| crystal | system | theory | remark | force pulling the O back (at 6.61 fs) [eV/Å] | force pulling the O back (at 15.31 fs) [eV/Å] | force pulling the O back (at 27.83 fs) [eV/Å] | force pulling the O back (at 44.16 fs) [eV/Å] | force pulling the O back (at 62.16 fs) [eV/Å] |
|---|---|---|---|---|---|---|---|---|
| bare amorphous InGaZnO4 | recoil ejection of O from the surface, kick along the outward normal to the O atom, which has 1 O-In and 1 O-Ga bonds to the surface and is outermost, 1.16 nm² cell at 0 K, one trajectory after a recoil of 6.035 eV | r2SCAN molecular dynamics | a learned potential made the glass | 4.90 | 4.67 | 1.21 | 0.60 | 0.26 |